Computed values

We ran r2SCAN+rVV10 on a Ca(001)/Mo₂C(101) (ζ-Fe2N type) stack and found that its spacing is 1.82 Å.
We ran r2SCAN+rVV10 on a Ta(110)/Si₃N₄(101̄0) (β-silicon nitride structure) stack and found that its spacing is 1.82 Å.